PtAl2 (space group Fm-3m), C migration by the interstitial mechanism, at rest C takes a site of Pt and pushes that atom out, at the highest saddle for diffusion in three dimensions, C next to 2 Al and 2 Pt by DFT (r2SCAN) → nearest C–Al separation 1.93 Å, nearest C–Pt separation 2.05 Å, shortest distance from C to any Al site of the undistorted host lattice 1.62 Å, site-to-site distance d for the C jump 1.49 Å